chlorine at the (10$\bar{1}$3)[1$\bar{2}$10] symmetric tilt grain boundary in hcp ruthenium, A = 0.67 nm² per solute by r²SCAN (remark: not checked against measurements; the host has moments that may be an artifact) → solute energy at the fracture surface, left in place after cleavage, relative to substitutional solution in bulk Ru (negative = segregates) -5.75 eV